{"formula": "CaNbNO2", "sg": "P4mm, No. 99", "xc": "PBEsol", "C13 [GPa]": 86.02, "C33 [GPa]": 85.27, "C44 [GPa]": 38.27, "isotropic Poisson ratio (VRH)": 0.304, "vL (polycrystal) [km s⁻¹]": 6.050, "transverse wave speed cT in a polycrystalline solid [km s⁻¹]": 3.211}
{"formula": "Sr3NF3", "sg": "Pm-3m, No. 221", "xc": "r2SCAN+D3(BJ)", "formation energy [eV atom⁻¹]": -2.98}
{"formula": "CaMgSeS", "sg": "Amm2, No. 38", "case": "-1.2% strain applied along the [010] axis", "xc": "MACE-MPA-0 (machine-learned potential)", "minimum optical phonon frequency ω_min at the Γ point (imaginary modes negative) [cm-1]": -134.0}
{"formula": "Ta5Ru", "sg": "Cmmm, No. 65", "xc": "PBEsol", "atomic volume [Å3/atom]": 16.8}
{"formula": "Ti2Rh", "sg": "I4/mmm", "xc": "PET-OMat-S (machine-learned potential)", "atomic volume [Å3/atom]": 15.4}
{"formula": "PbB2Se3S", "sg": "C2", "xc": "r2SCAN", "average high-frequency dielectric constant": 8.166, "long-wavelength index of refraction (isotropic average)": 2.858}
{"formula": "β-NaFeO2-type ZnGeN2", "case": "-1% strain applied along the [100] axis", "xc": "r2SCAN", "εs": 10.0}
{"formula": "FeIr4Ge3", "sg": "P4/mmm", "xc": "LDA", "density of states within about 0.2 eV of the Fermi energy [states/eV per atom]": 0.962, "near-EF spin polarization [%]": -37.01, "maximum site-projected spin moment [μ_B]": 2.753}
{"formula": "Mg3HfZr2Ni6", "sg": "Immm, No. 71", "xc": "rev-vdW-DF2", "density of states within about 0.4 eV of the Fermi energy [states/eV per atom]": 0.729}
{"formula": "BaTiRuAs2", "sg": "I-4m2, No. 119", "xc": "optB86b-vdW", "density of states within about 0.2 eV of the Fermi energy [states/eV per atom]": 0.542}
{"formula": "Sc2In2C", "sg": "R-3m, No. 166", "xc": "MACE-MPA-0 (machine-learned potential)", "formation energy [eV atom⁻¹]": -0.46}
{"formula": "LaCoAl", "sg": "C2/m, No. 12", "xc": "PBEsol", "formation energy [eV atom⁻¹]": -0.40}